First-principles data

Formula, Space group, System, Method, Remark, Result
ordered In₀.₂Ga₀.₈Sb, No. 160, "(112̄0) surface, 4.4 Å thick film", PBEsol, -, electron affinity 3.89 eV
ordered Sr₁.₅Ca₁.₅Hg₂, No. 38, -, PBE, doubtful: it includes the strain energy of another functional's geometry, formation energy -0.45 eV/atom
InSbTe3, P-1, "neutral Sb-on-In antisite, 30-atom cell", PBE+D3(BJ), -, density of states within about 0.4 eV of the Fermi level 0.339 states/eV per atom
Y₂STe₂, No. 38, -, LDA, -, shear modulus (Hill average) 16.59 GPa; Young's modulus (Hill average) 45.21 GPa; Poisson's ratio (Hill average) 0.363; longitudinal speed of sound in a polycrystal 3.992 km/s; transverse speed of sound in a polycrystal 1.853 km/s; elastic Debye temperature 195.7 K